formula, case, method, remark, stable charge with the Fermi level at the VBM of In0.5Ga0.5As [e], stable charge with the Fermi level at the CBM of In0.5Ga0.5As [e]
In on the P sublattice near the interface of an In0.5Ga0.5As film pseudomorphic to InP(001), "8.1 Å inside the InP layer from interface no. 1, 4-fold In coordination", DFT-HSE06, one site in one model; shallow levels aren't counted, 1, -1
"O-for-As substituted dangling-bond site (one As, one Ga and one In back-bond) near the interface of Al2O3 on the As-terminated In0.5Ga0.5As(001) surface", "within In0.5Ga0.5As at 1.3 Å from interface 2, formed by Al2O3 and the lower In0.5Ga0.5As(001) surface terminated by arsenic", HISS, one site in one model; shallow levels aren't counted; the defect moves or rebonds away from this site, 0.00, -2